Computed values

Q: What does DFT-PBE give for the AuLi2Mg3 (10-10) surface in P-3m1 (film thickness 8.0 Å) (remark: doubtful: it includes the strain energy of another functional's geometry)?
A: The E_surf is 1.0 J/m2.

Q: What does r2SCAN+rVV10 give for the Al3As2Sb (11-20) surface in P3m1 (film thickness 4.1 Å) (remark: doubtful: it includes the strain energy of another functional's geometry)?
A: The E_surf is 0.7 J/m2.

Q: What does DFT (r2SCAN) give for the HfNb2O6 (001) surface in P42/mnm (film thickness 17.9 Å) (remark: doubtful: it includes the strain energy of another functional's geometry)?
A: The E_surf is 1.2 J/m2.

Task: estimate the DFT (LDA) result for the chalcopyrite CuInSe2 (110) surface in I-42d (film thickness 6.1 Å) (remark: doubtful: it includes the strain energy of another functional's geometry).
Answer: E_surf 0.5 J/m2

Q: What does DFT-PBEsol give for the AlInO3 (11-20) surface in R3c (film thickness 5.2 Å)?
A: The E_surf is 1.3 J/m2.

Task: estimate the Stillinger-Weber (force field) result for the ordered CdS0.5Se0.5 (11-20) surface in P3m1 (film thickness 8.6 Å).
Answer: E_surf 0.8 J/m2

Q: What does rVV10 give for the (100) surface of Cu3Se2 in P-421m (12.5 Å film) (remark: doubtful: it includes the strain energy of another functional's geometry)?
A: The E_surf is 1.1 J/m2.

Q: What does PET-MAD-S 1.6 (machine-learned potential) give for the ordered Si1.5Ge0.5C (100) surface in I-4m2 (film thickness 6.5 Å)?
A: The E_surf is 1.5 J/m2.

Task: estimate the DFT-PBE result for the Hf5N6Nb (100) surface in C2/m (film thickness 14.2 Å) (remark: doubtful: it includes the strain energy of another functional's geometry).
Answer: E_surf 2.8 J/m2

Task: estimate the DFT (LDA) result for the trigonal Te (0001) surface in P3121 (film thickness 11.9 Å).
Answer: E_surf 0.4 J/m2

As measured, Co (Fm-3m) has a mean surface energy of 1.95 J/m² (solid at melting point).
Q: What does MEAM (force field) give for the dhcp Co (0001) surface (film thickness 9.9 Å)?
A: The E_surf is 2.1 J/m2.

Q: What does DFT (r2SCAN) give for the (110) surface of MgTiAgTl in F-43m (4.8 Å film)?
A: The E_surf is 0.8 J/m2.